Computed values

compound & system & functional & remark & result \\
\hline
clean RuAl(110) & C atom (in C8H12Pt; bonded to 3 C) of reacted Pt(MeCp)Me3 (split into C8H12Pt (on Al and Ru), CH3 (on Al and Ru) and H (on Ru)), areal coverage of 1.00 per square nanometer & r²SCAN ΔSCF on r²SCAN+rVV10 geometries & its lab check passed, but had no case like this; other products may be lower & C 1s binding energy (referenced to the Fermi level, calibrated to one measured line) 283.92 eV \\
Li atom occupying an Ti site in amorphous TiN & average over sites & PBEsol on r²SCAN geometries & not checked against measurements; a learned potential made the glass; sites were chosen for an easy hop of the host's atom & E$_{b}$(solute–V_Ti), neighbouring pair, positive for attraction -0.08 eV \\
MFM capacitor at V = 0 (film: Pca21 ZrO$_{2}$ (001), both electrodes: W (110)) & 6-cation-plane slab, tungsten in the bcc structure strained in plane to fit the ferroelectric, abrupt interfaces, no domain walls, polarization taken relative to the cubic CaF2-type phase & LDA on r²SCAN+rVV10 geometries & not checked against measurements; the film is so thin that its interfaces distort its middle & out-of-plane electric field E$_{film}$ (negative if opposed to the polarization P) 1.0 MV/cm \\
w-AlN & K substitutional on Al (KAl), direction-averaged, q = -2, n$_{def}$ = 1e20 cm⁻³, carrier-phonon scattering not included & PBEsol (partly with r²SCAN force constants) + T-matrix and Boltzmann transport & the same calculation in r2SCAN missed its lab check on dopants that give free carriers; the defect's scattering is probably a little low & loss of lattice thermal conductivity (LTC) at 300 K 64 %; increase in thermal resistivity at 300 K 5.8 m K/kW \\